- CH3C(C)CHC(C)CH3 adsorbed on Ru(0001) precovered with 3.9 N per nm², 1.02 nm² cell: rev-vdW-DF2 (remark: the layer rearranges into a higher form than its reference, and a lower one may exist; the search may have missed a lower arrangement of the layer) shortest bond from adsorbate C to surface Ru 1.97 Å, longest C-C bond length within the adsorbate 1.51 Å